DFT results

## amorphous SiO2 with 4.1 OH per nm², reaction Mo(CO)6 → Mo(CO)5* + CO at a full inhibitor layer of butanoic acid (bound by nPrCOOH + OH* → C4H7O2* + H2O; 3.4 per nm²), 1.45 nm² cell, gas at 10 Pa
transition-state theory on rev-vdW-DF2//r²SCAN+rVV10 results
remark: not checked against measurements; one patch of a glass that a learned potential made; the slab has a lower form; with estimated vibrations
log10 of the rate constant from the adsorbed state in s⁻¹ at 250 °C: -3.5